* hexagonal NiRu3 (P-6m2, no. 187), point defect Cu_Ni, 1 of 9 replaced: r²SCAN substitution energy 0.1 eV
* TaPd9Ga2 (P4/mmm), neutral Pd-on-Ta antisite, 48-atom cell: r²SCAN (remark: doubtful: the cells may differ in a second way, such as a distortion that only some of them made, so their differences needn't come from the stated change) mean outward shift of the defect site's first shell of neighbours 0.062 Å, largest shift of a host atom 0.233 Å
* monoclinic S4SbV (P2/m, no. 10), 2D sheet, layer count 2: rev-vdW-DF2 calculated band gap 0.0 eV
* trigonal Ba3Nb2O9Sr (P-3m1, no. 164), point defect Y_Ba (12-fold site), 1 of 9 replaced: PBEsol calculated widest gap near the Fermi level 3.041 eV, calculated gap between filled and empty levels 0.000 eV
* Ba3NiO4 (R-3c), Na substituting for Ni, 1 in 4: HSE06 (remark: doubtful) calculated widest gap near the Fermi level 2.246 eV
* Ti4Nb3N7 (C2/m), neutral Ti vacancy (site 2 of 2), 42-atom cell: r²SCAN mean outward shift of the defect site's first shell of neighbours 0.070 Å, largest shift of a host atom 0.137 Å
* PdGeS2Te (C2/m): vdW-DF-cx calculated band gap 0.6 eV
* rhombohedral AsOSc2 (R-3m, no. 166), point defect Ge_As, 1 of 7 replaced: vdW-DF-cx density of states within about 0.4 eV of the Fermi level 0.397 states/eV per atom
* monoclinic AsGa2In3P4 (Cm, no. 8), point defect Hg_Ga (site 2 of 2), 1 of 6 replaced: PBEsol (remark: doubtful) substitution energy 1.4 eV
* (110) cubic NiPdSnTi surface (F-43m, no. 216), thickness t = 4.4 Å: PBEsol work function 4.5 eV
* MnCoFe4Pt2Pd2Ni2 (Pm): MACE-MPA-0 (machine-learned potential) energy of formation 0.0 eV per atom
* Rb4AlInGa4 (Imm2): HSE06 energy of mixing from Rb4Al5In and Rb4InGa5 in the Imm2 structure -10.57 meV/atom
* monoclinic GaO5SrW (C2/c, no. 15): r²SCAN density of states within about 0.4 eV of the Fermi level 0.323 states/eV per atom
* (010) monoclinic CsFS2Th surface (P2_1/m, no. 11), thickness t = 10.4 Å: SOGGA ionization potential 4.4 eV
* monoclinic AgSSeY (P2_1, no. 4): PBEsol transverse speed of sound in a polycrystal 2.304 km/s, elastic Debye temperature 272.4 K
* (100) tetragonal CuMg4Rh surface (I422, no. 97), thickness t = 12.6 Å: r²SCAN mean distance to the nearest neighbour 2.641 Å, distance between the film's outermost nuclei 11.37 Å, shortest distance between two atoms 2.608 Å